Computed values

one Sr atom on free-standing pristine monolayer 1T-ZrS2, where it lands by r2SCAN+rVV10 (remark: the spin state depends on the k-mesh) -> Hirshfeld magnetic moment of Sr 0.02 μB, total spin moment of the cell 2 μB
Sr (single atom) / pristine free-standing graphene, where it lands by r2SCAN+rVV10 (remark: the spin state depends on the k-mesh) -> Hirshfeld magnetic moment of Sr 0.88 μB, total spin moment of the cell 1.54 μB
Sr single atom on pristine 1T-phase HfSe2 monolayer, free-standing, where it lands by r2SCAN+rVV10 (remark: the spin state depends on the k-mesh) -> Hirshfeld magnetic moment of Sr 0.02 μB, total spin moment of the cell 2 μB